Crystal; Case; Method; Remark; IR intensity per cell from the dynamic dipole normal to the surface [km/mol]
α-cristobalite SiO2(101) with 4.9 single silanols per nm²; band of the C-H stretch of CH bonded to two O (one mode per cell) at the reacting site after the step O-Ru(C5H5)* + HCOOH → O-Ru(O2CH)* + CpH (earlier: RuCp2 binds at O-H and loses Cp as CpH), 1.6 nm² cell; rev-vdW-DF2; "not checked against measurements; the product may have lower forms"; 3.8